Simulation summary

When Al₄As₃GaN₂ (space group I4̄m2, No. 119) is calculated with LAK (remark: doubtful: it includes the strain energy of another functional's geometry), the E_form is -0.55 eV atom⁻¹.
When ditantalum pentoxide (space group Cmmm, No. 65) is calculated with DFT-PBEsol, the unit-cell parameter a is 3.845 Å, the unit cell dimension b is 13.02 Å, the unit-cell parameter c is 3.865 Å, the crystal density is 7.585 g/cm³, the average nearest-neighbor distance ⟨dNN⟩ is 1.936 Å and the shortest bond length from O to its first coordination sphere is 1.903 Å. As measured, Ta2O5 (phase not stated) has a density of 7.8 g/cm³.
When Ca₂La₄NOPb₂ (space group I4/mmm, No. 139) (on the lattice of Ca2La4Sn2ON) is calculated with DFT-PBEsol, the min. optical phonon freq. at Γ (imag. as negative) is 56.42 cm⁻¹.
We ran r2SCAN+SOC on AlB₂InP₃Sb (space group Pmm2, No. 25) and found that its E_form is -0.03 eV atom⁻¹.
We ran PET-OMAD-S+D3(BJ) (machine-learned potential) on ordered AlP₀.₅Sb₀.₅ (space group R3m, No. 160) (-3% biaxial strain in the (10-10) plane) and found that its orientation-averaged phonon thermal conductivity at 300 K is 20.57 W/m-K, its lattice thermal conductivity κ⊥ (normal to c) at 300 K is 21.94 W/m-K, its lattice thermal conductivity κL along c at 300 K is 17.81 W/m-K and its isotropic average of the lattice thermal conductivity tensor at 300 K in the absence of isotopic disorder is 20.73 W/m-K.
When Ti3AlC (space group Pm-3m) (+2.4% biaxial strain in the (001) plane) is calculated with DFT (LDA), the density of states within about 0.2 eV of the Fermi energy is 0.639 states/eV per atom, the strain-induced change in total energy is 18.88 meV per atom and the average in-plane stress (tensile positive) is 8.687 GPa.
When Cr₂O (space group P3̄m1, No. 164) is calculated with HISS (remark: not the ground state; doubtful), the atomic volume is 9.3 Å^3/atom.
We ran hybrid DFT (HSE06) on AlO₄W (space group Cmmm, No. 65) (+1.2% biaxial strain in the (010) plane) and found that its density of states within about 0.2 eV of the Fermi energy is 0.059 states/eV per atom, its strain-induced change in total energy is 5.545 meV per atom and its average in-plane stress (tensile positive) is 7.271 GPa.
When Cs₃NbSe₃Te (space group R3m, No. 160) is calculated with DFT-PBEsol, the average high-frequency dielectric constant is 4.627, the direction-averaged n(0) is 2.151 and the refractive index difference ne − no is 0.004.
When AgAl₃Cu₂O₆ (space group C2/m, No. 12) is calculated with DFT (LDA) (remark: doubtful), the hole effective mass (harmonic mean over directions) is 1.408 m0.
We ran hybrid DFT (HSE06) on K2NiF4-type calcium orthosilicate (+3% biaxial strain in the (100) plane, other dimensions held) and found that its average nearest-neighbor distance ⟨dNN⟩ is 1.992 Å, its shortest bond length from O to its first coordination sphere is 1.784 Å and its longest O–neighbour distance in the first coordination sphere is 1.838 Å.
When GeOs (space group P2₁3, No. 198) is calculated with DFT (r2SCAN), the calculated minimum direct energy gap is 0.472 eV.